Computed values

At the PBEsol level, a neutral Au vacancy (VAu) in ZrAuGa2 (space group P4/mmm) (32-atom supercell, elemental reference states) shows a defect formation energy of 1.62 eV. At the HSE06 level, V4Cr2Mn3(0001) (space group P-3m1) (14.9 Å slab) shows a N(E) within ~0.2 eV of E_F of 0.469 states/eV per atom. According to optB88-vdW, Hf substituting for Ni (HfNi) in awaruite (Ni3Fe) (substituted fraction x = 1/24) (remark: doubtful) has a total spin moment per cell of 35.3 Bohr magnetons. According to PET-OMat-S (machine-learned potential), Y3NiAl3Ge2(10-10) (space group P-62m) (17.9 Å slab) has an E_surf of 1.04 J m⁻². According to r2SCAN, a neutral N vacancy (VN) (site 1 of 3) in PbN3Cl (space group P21/m) (40-atom supercell, elemental reference states) has a defect formation energy of 0.18 eV. According to r2SCAN, Sn5Ge4Si (space group Cm) has a N(E) within ~0.4 eV of E_F of 0.037 states/eV per atom. According to r2SCAN, ordered Mg0.5Hg4.5BeS3Te3 (space group Cm) has a ⟨d_NN⟩ for Be of 2.068 angstrom and a ⟨d_NN⟩ for Mg of 2.406 angstrom. According to HSE06, a film, in (010) orientation, of CaO3 (around 9 angstroms thick, outermost oxygen swapped out for selenium) has a calculated minimum direct band gap of 3.100 eV.